compound	space group	case	functional	result
RuO4 (ruthenium tetroxide)	C2/c	-1.5% biaxial strain in the (100) plane	r2SCAN	mean electron effective mass 2.31 m_e
WSe3 (tungsten triselenide)	P-421m	-	r2SCAN	volume 39.2 Å³/atom
KLiSnN2	P-4m2	-0.5% biaxial strain in the (100) plane	PBEsol	calculated smallest direct gap 0.731 eV
VNiSi	F-43m	-	PBE	net magnetic moment 0.28 μB/atom
Pb2NiSe2Te	P3m1	-	PBE	density of states within about 0.2 eV of the Fermi level 0.528 states/eV per atom
Ti4MoC5	R-3m	+1.5% uniaxial strain along [0001]	PBE	density of states within about 0.2 eV of the Fermi level 0.241 states/eV per atom; energy relative to the unstrained cell 3.016 meV/atom; uniaxial stress, positive in tension 6.562 GPa
TaNb2N3	P-6m2	-	r2SCAN	volume 10.8 Å³/atom
Ga3PAs2	Cm	-2% uniaxial strain along [010]	GFN1-xTB (tight binding)	volume 23.2 Å³/atom